Computed values

Calculations on Sr2CaPd4Zn3 (P-4m2, tetragonal) with r²SCAN yield a magnitude of C_Q(Ca) of 2.24 MHz and a highest NQR transition frequency for Ca of 0.480 MHz.

Calculations on BaSc2Sn2O (P4/mmm, tetragonal) with r²SCAN yield a magnitude of C_Q(O) of 1.04 MHz and a highest NQR transition frequency for O of 0.313 MHz.